First-principles data

monoclinic AuKI3 [#14]
functional: PBE
ρ: 4.84 g/cc
decomposition energy ΔE_d (compound minus competing phases): -10 meV per atom
E_coh: 2.24 eV/atom